DFT results

When Re substituting for Mn in Mn2Al (I4/mmm) (1 in 18) is calculated with DFT (r2SCAN), the unit-cell parameter a is 2.790 Å, the unit-cell parameter c is 8.856 Å, the average of the 8 shortest interatomic distances from the doping site is 2.479 Å and the relative change in mean atomic volume is 1.747 %.
We ran hybrid DFT (HSE06) on Zn5Te3Se2 (C2) and found that its calculated band-gap energy is 2.27 eV.
We ran DFT (r2SCAN) on the neutral point defect V_In in Ca3Mg3In2 (P-62m, No. 189) (24 atoms per supercell) and found that its average nearest-neighbor outward relaxation at the defect site is -0.024 Å and its maximum change in position of a host atom is 0.213 Å.
We ran v2-sregTM on the (10-10) Y2Pt4InGa surface (P-3m1, No. 164) (3.8 Å slab) and found that its electron work function is 3.72 eV.
We ran SevenNet-l3i5 (machine-learned potential) on the (1 1 0) LaSc2Ni surface (P4/mmm, No. 123) (4.6 Å slab) and found that its surface formation energy is 0.60 J/m².
When Sr2Pt4Zn3In (P-4m2, No. 115) is calculated with hybrid DFT (HSE06), the D(E) averaged from about 0.4 eV below to about 0.4 eV above EF is 0.296 states/eV per atom.
When Cd3Zn2SeTe4 (I-4m2, No. 119) is calculated with BEEF-vdW, the calculated band-gap energy is 0.72 eV.
We ran DFT (r2SCAN) on K2VBr6 (Fm-3m, No. 225) (remark: doubtful) and found that its D(E) averaged from about 0.4 eV below to about 0.4 eV above EF is 0.462 states/eV per atom.
When Ti2Ta5 (I4/mmm, No. 139) is calculated with SevenNet-l3i5 (machine-learned potential), the lowest q = 0 optical phonon frequency ν_opt (minus sign if imaginary) is 42.41 cm⁻¹.
When FrPbCO3F (P-6m2) is calculated with hybrid DFT (HSE06), the calculated band-gap energy is 4.62 eV.
When the (0 1 0) Ta4CN surface (C2/m, No. 12) (6.2 Å slab) is calculated with hybrid DFT (HSE06), the electron work function is 3.52 eV.
We ran r2SCAN+SOC on the (11-20) PdCu2Sn2 surface (P-6m2, No. 187) (6.6 Å slab) and found that its surface formation energy is 0.76 J/m².
We ran AM05 on the (1 0 0) Na2LiPSe4 surface (I-4, No. 82) (14.2 Å slab) and found that its ionization potential is 5.34 eV.
We ran r2SCAN+SOC on YRh4Ga2Al (R-3m, No. 166) and found that its D(E) averaged from about 0.4 eV below to about 0.4 eV above EF is 0.270 states/eV per atom.
We ran r2SCAN-L on the point defect Ti_Sc (site 1 of 3) in MgSc3Pt2 (Pmc2_1, No. 26) (1 of 12 replaced) and found that its D(E) averaged from about 0.4 eV below to about 0.4 eV above EF is 0.816 states/eV per atom.
When the neutral point defect Al_Mo in Mo2AlN (P6_3/mmc, No. 194) (32-site supercell, all Δμ = 0 relative to the elemental phases) is calculated with DFT (LDA) (remark: doubtful: it includes the strain energy of another functional's geometry), the formation energy E_f is -0.53 eV.